First-principles data

Q: What does optB88-vdW//rev-vdW-DF2 give for AlH2I adsorbed on Al/Rh-terminated RhAl(110) (remark: the same calculation in rev-vdW-DF2 missed its lab check on binding energies; a bond is so stretched that an adsorbate may be little more than its pieces; some starts fell apart, so it may be short-lived)?
A: The adsorption Gibbs free energy ΔG$_{ads}$(T, p) at T = 200 °C and p = 10 Pa, harmonic approximation is -1.80 eV, the adsorption Gibbs free energy ΔG$_{ads}$(T, p) at T = 300 °C and p = 10 Pa, harmonic approximation is -1.55 eV and the adsorption Gibbs free energy ΔG$_{ads}$(T, p) at T = 400 °C and p = 10 Pa, harmonic approximation is -1.31 eV.

Task: estimate the r2SCAN+rVV10 result for aminated monoclinic HfO2(001), with 3.8 bridging NH2 and 3.8 bridging OH per nm², after adsorbing 0.9 HF per nm² (1.05 nm² cell) (remark: a rebuilt layer, which a real surface needn't reach; the starting surface has a lower form).
Answer: initial-state mean Bader charge of the surface nitrogen atoms that go on to bond 1 added H -1.33 e, mean net atomic charge (Bader) after modification, surface N with 1 added H neighbours -1.19 e, average initial length of the N–Hf back bonds left unbroken by the modification, for surface N atoms that bond to 1 added H 2.200 angstrom and mean bond distance from surface N carrying 1 added H to its back-bonded Hf neighbors, intact bonds, after modification 2.339 angstrom